Computed values

Q: What does GGA-PBE give for NaLiTa₂O₆ (R3, no. 146)?
A: The theoretical largest gap near E_F is 3.352 eV and the theoretical highest occupied to lowest unoccupied eigenvalue gap is 3.352 eV.

Q: What does r2SCAN meta-GGA give for a two-dimensional crystal of gallium telluride?
A: The length of lattice vector a is 4.086 Å, the average distance from each atom to its closest neighbor is 2.554 Å, the vertical distance between the top and bottom atoms is 4.951 Å and the mean bond length at the Ga site for 4-fold coordination is 2.614 Å.

Q: What does PBE+D3(BJ) give for In3Sb3SeTe2S6 (Cm)?
A: The atomic volume is 25 Å³/atom.

Q: What does PET-MAD-S 1.6+D3(BJ) (machine-learned potential) give for a two-dimensional crystal of BiSbTe₃ (P2/m, no. 10) (1 ML)?
A: The formation enthalpy is -0.2 eV atom⁻¹.

Task: estimate the r2SCAN meta-GGA result for a two-dimensional crystal of gallium selenide (C2/m, no. 12) (2 monolayers).
Answer: electron affinity 3.6 eV
In experiments on GaSe (phase not stated), the electron affinity is 3.35 eV.

Q: What does GGA-PBE give for a (112̄0)-oriented magnesium phosphide surface (P3̄m1, no. 164) (film 12.4 angstroms in thickness) (remark: doubtful: it includes the strain energy of another functional's geometry)?
A: The surface energy per unit area is 0.9 J/m2.

Q: What does r²SCAN+rVV10 give for Na₄MoWO₈ (F4̄3m, no. 216)?
A: The hole eff. mass (directional harmonic avg.) is 6.972 m0 and the Na₂WO₄–Na₂MoO₄ mixing energy (Fd3̄m endmembers as reference) is -0.085 meV atom⁻¹.

Q: What does GGA-PBEsol give for Hf2PtNiGe2 (R3m) (remark: without LO-TO splitting)?
A: The highest-frequency Γ mode without LO–TO splitting is 246 cm-1.

Q: What does PET-OMAD-S (machine-learned potential) give for PbSi₂Ge₃ (I4̄m2, no. 119)?
A: The atomic volume is 24 Å³/atom.

Task: estimate the GGA-PBE result for the (11-20) surface of ZrTiN2 (R-3m) (4.7 Å film).
Answer: work function Φ 3.1 eV

Task: estimate the HSE06@PBE result for a two-dimensional crystal of Al₂SeS (P6₃mc, no. 186) (2 monolayers).
Answer: theoretical E_g 2.4 eV

Task: estimate the GGA-PBE result for a (110)-oriented zinc-blende magnesium selenide surface (film 4.2 angstroms in thickness).
Answer: valence band maximum below the vacuum level 6.4 eV

Task: estimate the r2SCAN meta-GGA result for a (100)-oriented Hf₆CN₅ surface (C2/m, no. 12) (film 20.3 angstroms in thickness).
Answer: surface energy per unit area 1.5 J/m2

Task: estimate the PW91 result for a neutral Si vacancy in zinc-blende SiGe (F-43m) (32-atom cell, Si-rich) (remark: doubtful).
Answer: E_f 2.7 eV

Task: estimate the GGA-PBEsol result for a (001)-oriented hafnium titanate surface (P2/c, no. 13) (film 5.0 angstroms in thickness).
Answer: average distance from each atom to its closest neighbor 1.925 Å, film thickness (nucleus to nucleus) 3.507 Å and minimum nearest-neighbour distance 1.830 Å

Q: What does DFT-LDA give for a (112̄0)-oriented MgZnO₂ surface (R3̄m, no. 166) (film 7.6 angstroms in thickness)?
A: The electron affinity is 4.6 eV.

Task: estimate the GGA-PBEsol result for a (100)-oriented thorium oxyselenide surface (P4/nmm, no. 129) (film 6.0 angstroms in thickness).
Answer: valence band maximum below the vacuum level 4.7 eV

Task: estimate the HSEsol result for tin at the indium position in YInAlGaO₆ (R3, no. 146) (1 in every 4 substituted) (remark: doubtful).
Answer: net magnetic moment of the simulation cell (spin only) 1 μ_B

Q: What does r²SCAN+rVV10 give for Cl substituting for Se in HfZrS2Se2 (P-3m1) (1 in 8) (remark: doubtful: it includes the strain energy of another functional's geometry)?
A: The ΔE_sub is -0.4 eV.

Task: estimate the GGA-PBE result for MgCdZnTe3 (P3m1).
Answer: formation enthalpy -0.6 eV atom⁻¹

Task: estimate the r2SCAN meta-GGA result for a neutral titanium antisite on the aluminum site (site 5 of 5) in TiCuAl₄ (Cmmm, no. 65) (pure-element reservoirs, 24-atom supercell).
Answer: E_f 0.8 eV

Task: estimate the rev-vdW-DF2 result for a neutral magnesium antisite on the tin site (site 2 of 2) in MgSn₃O₄ (I4mm, no. 107) (pure-element reservoirs, 32-atom supercell).
Answer: E_f -1.9 eV

Q: What does PET-OMat-S (machine-learned potential) give for GdYGe₂ (Amm2, no. 38)?
A: The K_0 is 68 GPa.

Task: estimate the GGA-PBE result for In₂GaAlN₄ (P3m1, no. 156).
Answer: formation enthalpy -0.3 eV atom⁻¹